Computed values

NaMnCl3 in R-3 (+3% biaxial strain in the (11-20) plane) was studied in PBEsol (remark: without LO-TO splitting), where its highest phonon wavenumber at q = 0 (without LO–TO splitting) equals 238 cm^-1.
Within BEEF-vdW, Ba$_2$SrWO$_6$ in Fm-3m, cubic (cell parameters taken from Ba$_2$CaWO$_6$) (remark: without LO-TO splitting) is found to have a highest phonon wavenumber at q = 0 (without LO–TO splitting) of 873 cm^-1.